Calculated properties

[GGA-PBEsol] tetragonal Ba4SbTe2I (space group I4/mmm): elastic Debye temperature = 166.6 K
[GGA-PBEsol] triclinic Cs2Ga2Br5Cl (space group P1): elastic Debye temperature = 83.84 K
[DFT-LDA] orthorhombic BaBeSi (space group Pnma): elastic Debye temperature = 252.8 K
[SevenNet-l3i5 (machine-learned potential)] La4Cu2LiZnSi4 (space group Imm2): elastic Debye temperature = 292.4 K
[GGA-PBEsol] rhombohedral NaHfS2 (space group R-3m): elastic Debye temperature = 329.4 K
[GGA-PBEsol] Hf4C3N (space group Cmmm): elastic Debye temperature = 563.7 K
[HSE06 hybrid DFT] orthorhombic Hf2NiSi2 (space group Immm): elastic Debye temperature = 445.8 K
[PET-MAD-S 1.6 (machine-learned potential)] monoclinic ordered Sn0.2Ge0.4Si0.4 (space group Cm): elastic Debye temperature = 343.4 K
[HSE06 hybrid DFT] AuMgCu2 (space group P4/mmm): elastic Debye temperature = 275.6 K
[GGA-PBEsol] orthorhombic ordered Sn0.25Ge0.125Si0.625 (space group Cmm2): elastic Debye temperature = 384.8 K
[GGA-PBEsol] tetragonal Ca2SeF2 (space group I4/mmm): elastic Debye temperature = 353.7 K
[GGA-PBEsol] tetragonal TiNbZn2 (space group P4/mmm): elastic Debye temperature = 389.7 K
[GGA-PBEsol] tetragonal lithium aluminum disulfide (space group I-42d): elastic Debye temperature = 395.2 K
[r2SCAN meta-GGA] monoclinic lutetium(III) selenide (space group C2/m): elastic Debye temperature = 238.9 K
[GGA-PBEsol] Zr2ZnN (space group R-3m): elastic Debye temperature = 387.9 K
[r2SCAN meta-GGA] orthorhombic TiPdGeSi (space group Pmn2_1): elastic Debye temperature = 389.9 K